Simulation summary

At the r²SCAN level, Ge on W's site at the top of the slip by 1/2[1-11] on (110) in W [Im-3m] (remark: not checked against measurements) shows a segregation energy at the site closest to the fault plane (negative = bound) of -1.015 eV and a Δγ per 1% of sites (dilute random solution estimate) of -43.2 mJ/m².

At the PBEsol on r²SCAN geometries level, substitutional Cd on the Rh site at the maximum of the generalized stacking fault energy (GSFE) curve for 1/6[11-2] slip on the (111) plane in rhodium (Rh) [Fm-3m, #225] (remark: not checked against measurements) shows a segregation energy at the site closest to the fault plane (negative = bound) of -0.212 eV.